Compound  Space group  Case  Theory  Remark  Result
RuAl  Pm-3m  O migration by the interstitial mechanism, under 1 bar of O2, as if the solution stayed dilute and no compound formed  PBEsol + harmonic transition-state theory on rescaled r2SCAN geometries and vibrations  not checked against measurements; beyond the dilute limit, so only a formal value  log10 P (permeability in atoms/m/s, T = 100 °C) 8.0; log10 P (permeability in atoms/m/s, T = 400 °C) 12.5; log10 P (permeability in atoms/m/s, T = 800 °C) 14.7
a-HfO2 (6.7 OH/nm²)  -  F atom (bonded to Hf of the surface; accepting an H bond from O) of reacted HF (split into F (on Hf) and H (on O)), surface coverage 0.84 nm⁻²  r2SCAN+rVV10  one small patch, and a learned potential made the glass; other products may be lower  interatomic distance of the F-Hf bond (adsorbate to substrate) 2.00 Å; H-bond distance as acceptor, measured to the H on the donor O 1.97 Å; height z (z = 0 at the top heavy atom of the adsorbate-free surface) -1.7 Å
low-density a-InGaZnO4 (ρ = 4.75 g/cm³)  -  O atom (bonded to 1 In, 1 Ga and 2 Zn; 2.87 Å from the defect) at an O vacancy (charge 0; the missing O was bonded to 1 In, 2 Ga and 1 Zn; nearest metals Ga at 1.6 Å, In at 2.1 Å, Ga at 2.2 Å, Zn at 2.5 Å and Ga at 2.9 Å)  LAK on r2SCAN geometries  such values missed their lab check; a learned potential made the glass  ¹⁷O QCC (C_Q) 2.64 MHz
adsorbate-free amorphous Al2O3  -  reaction Ru(EtCp)2 → Ru(EtCp)* + EtCp* (Ru(EtCp)2 = bis(ethylcyclopentadienyl)ruthenium), 1.11 nm² supercell  r2SCAN+rVV10  not checked against measurements; one patch of a glass that a learned potential made  reaction energy with the products still adsorbed, referenced to the separated reactants 0.14 eV
α-cristobalite SiO2(101) slab terminated by 2.4 Me3SiO and 2.4 OH groups per nm² of surface  -  O atom (in C5H2F6O2; bonded to C, and to Si of the surface; accepting an H bond from O) of reacted hexafluoroacetylacetone (enol) (turned into C6H5F6O2 (with CH3 from the slab, on Si)), surface coverage 0.61 nm⁻²  PBEsol ΔSCF on r2SCAN+rVV10 geometries  its lab check passed, but had no case like this; one of several forms of this termination; other products may be lower  O 1s BE (vs. E_vac of the adsorbate-free surface, one-point calibration to experiment) 537.39 eV; ΔBE(O 1s) vs. the substrate peak 0.16 eV
h-boron nitride  -  C at the N position, at the measured lattice, charge 0, spin 1/2, about D3h symmetry, nucleus: B with 3 N at 1.45 Å, 3.32 Å from the atom with the most spin, mean of 2 alike  HSE06  in a test radical the isotropic part was over 25% off the all-electron value  isotropic hyperfine parameter a for ¹¹B 0.30 MHz; ¹¹B anisotropic hyperfine constant b (A∥ = a + 2b) 0.57 MHz
CH3CH(CH3)NC(CH3)(O)NC(CH3)CH3 adsorbed on Co(0001)  -  -  rev-vdW-DF2  this method missed its lab check  E_f (vs. CH4(g), NH3(g), H2O(g), H2(g)) 6.82 eV
a-Si3N4 with 4.3 NH2/nm² and 4.3 NH/nm²  -  reaction N-H* + LaCp3 → N-La(C5H5)2* + CpH (LaCp3 = tris(cyclopentadienyl)lanthanum), 1.16 nm² surface unit cell, gas-phase pressure of 10 Pa  transition-state theory on ωB97M-V//r2SCAN+rVV10  not checked against measurements; its edge-sharing tetrahedra may be unusually reactive; one patch of a glass that a learned potential made; the slab has a lower form  Arrhenius desorption energy E_des of the gaseous product, T = 250 °C 0.53 eV; lg(k_des/s⁻¹) for gaseous product desorption, T = 250 °C 11.5